- bare Si(100), with buckled dimers (p(2×2)), band of the Hf-N stretch of N bonded to two C and Hf (mixed with the rock of CH3 bonded to C; 2 modes per cell) at the reacting site after the step Hf(NEtMe)4 → Hf(NEtMe)3* + NEtMe*, 1.2 nm² cell: PBEsol (remark: the product may have lower forms) harmonic wavenumber (intensity-weighted mean) 565 cm-1
- perovskite-type BaTiO3 in which neodymium replaces 4 of the barium atoms and aluminum replaces 4 of the titanium atoms in 8 formula units, one quasi-random cell, stress-free, space group Cc, pseudocubic axes a ≤ b ≤ c, single domain at 0 K and fixed strain: LDA (remark: the same calculation in r2SCAN+rVV10 missed its lab check) mean static permittivity 50.6, static permittivity along a 47.5, static permittivity along b 47.5, static permittivity along c 56.7
- InGaZnO4 (indium gallium zinc oxide) [P2/m], vacancy–hafnium defect pair (VGa–HfIn), with its cations ordered, on the In site with 6 O neighbours at a mean 2.19 Å, net spin 3 μB at charge +3 and 2 μB at charge +2: r2SCAN (remark: the same atoms are lower as another defect; the spin is unsure; one charge would lose its carrier to a band; this method missed its lab check) transition level above valence band (+3/+2) -0.21 eV, transition level below conduction band (+3/+2) 2.00 eV
- ordered Hf0.5Zr0.5O2 [Pc], scandium–scandium defect pair (ScHf–ScHf), an ordered alloy, in its lowest form at each charge: HSE06 (remark: the pair may not be bound; not checked against measurements) transition level above valence band (0/-2) 1.34 eV, pressure coefficient of the transition level's height above the valence band (0/-2) -4 meV/GPa, pressure coefficient of the transition level's depth below the conduction band (0/-2) 15 meV/GPa
- amorphous indium-zinc oxide (1:1 In:Zn), Zn atom (bonded to 4 O; 2.89 Å from the defect) at an O vacancy (charge 0; the missing O was bonded to 1 In and 3 Zn; nearest metals In at 1.5 Å, Zn at 1.9 Å, Zn at 2.2 Å, Zn at 2.9 Å and Zn at 3.3 Å): LAK on r²SCAN geometries (remark: such values missed their lab check; a learned potential made the glass) quadrupole coupling C_Q of ⁶⁷Zn 48.7 MHz
- interstitially incorporated Rh in amorphous Ta2O5, charge +2, mean over cells' lowest sites: r2SCAN (remark: this method missed its lab check; a learned potential made the glass) distance from Rh to its nearest atom 1.97 Å
- reaction Mo((CH3)3CN)2(N(CH3)2)2(g) + 2 SiH3CH3(g) → MoSi2(s) + 2 CH3C(CH2)CH3(g) + 2/3 CH2CCH2(g) + 2 CH3NCH2(g) + 20/3 H2(g) + N2(g): RPBE//rev-vdW-DF2 (remark: this method missed its lab check, putting depositions too far uphill) electronic reaction energy 3.80 eV, reaction free energy with each gas at 1 bar (200 °C) -3.26 eV, reaction free energy with each gas at 1 bar (300 °C) -4.48 eV, reaction free energy with each gas at 1 bar (400 °C) -5.72 eV
- Ir(111) with one fcc-bound O atom per four top-layer Ir atoms (2×2 periodicity), surface O atom (bonded to H, and to Si of the adsorbate; 1.9 Å above the adsorbate-free surface's top heavy atom) beside reacted SiH3(NMe2) (split into C2H7NSi (on Ir and O), H (on Ir) and OH (with O from the slab, with no bond to the surface)), coverage 0.98 per nm²: r²SCAN+rVV10 (remark: other products may be lower) bond length O-H 0.96 Å, bond length O-Si (to the adsorbate) 1.64 Å